[DFT (r2SCAN)] Ba12Ag6N in R-3, No. 148: magnetization = 0.011 T, spin polarization P at the Fermi energy = 14 %
[DFT (r2SCAN)] MnNiIr2 in P4/mmm, No. 123: magnetization = 0.71 T, spin polarization P at the Fermi energy = 40 %
[DFT (r2SCAN)] TiPdZn in P-62m: magnetization = 0.17 T, spin polarization P at the Fermi energy = -3 %
[DFT (r2SCAN)] Co2Pd in Pnma, No. 62: magnetization = 1.31 T, spin polarization P at the Fermi energy = -57 %
[DFT (r2SCAN)] Y6Ag2Al in Immm: magnetization = 0.018 T, spin polarization P at the Fermi energy = -2 %
[DFT (r2SCAN)] FePd4Ag in Pmmm, No. 47: magnetization = 0.55 T, spin polarization P at the Fermi energy = -48 %
[r2SCAN+U] UPuO4 in R-3m, No. 166: magnetization = 0.87 T
[r2SCAN+rVV10] PuCl6 in R-3, No. 148: magnetization = 0.12 T
[DFT (r2SCAN)] Tl2AgPu3O12 in C2/m: magnetization = 0.039 T
[DFT (r2SCAN)] TiFe2Pt in P4/mmm: magnetization = 0.83 T, spin polarization P at the Fermi energy = -92 %
[r2SCAN+U] ZnMnO3 in Pnma, No. 62: magnetization = 0.63 T
[DFT (r2SCAN)] Na4Pu3HfS8 in R-3m, No. 166: magnetization = 0.51 T, spin polarization P at the Fermi energy = 100 %
[r2SCAN+rVV10] KNaNbBr6 in P-31c, No. 163: magnetization = 0.039 T
[r2SCAN+U] Rb2NaCrF6 in Fm-3m: magnetization = 0.24 T
[DFT (r2SCAN)] FeRuIrGa in F-43m: magnetization = 0.91 T, spin polarization P at the Fermi energy = 59 %
[DFT (r2SCAN)] TiCo4Au in F-43m, No. 216: magnetization = 0.91 T, spin polarization P at the Fermi energy = -43 %
[r2SCAN+rVV10] LiReBr6 in C2/m, No. 12: magnetization = 0.11 T, spin polarization P at the Fermi energy = 100 %
[DFT (r2SCAN)] Ce2UN4 in Pbam, No. 55: magnetization = 0.22 T, spin polarization P at the Fermi energy = 100 %
[r2SCAN+rVV10] CsRbNpBr6 in P-31c: magnetization = 0.094 T
[DFT (r2SCAN)] V5Cr4Au in P4/mmm, No. 123: magnetization = 0.015 T, spin polarization P at the Fermi energy = 74 %
[DFT (r2SCAN)] Fe3W4N8 in C2/m: magnetization = 0.30 T, spin polarization P at the Fermi energy = -64 %
[DFT (r2SCAN)] Hf2PtCu3 in P4mm, No. 99: magnetization = 0.028 T, spin polarization P at the Fermi energy = 9 %
[r2SCAN+rVV10] cesium plutonyl chloride (Cs2PuO2Cl4) in C2/m, No. 12: magnetization = 0.092 T
[r2SCAN+U+rVV10] CoIrCl6 in P1: magnetization = 0.13 T, spin polarization P at the Fermi energy = 99 %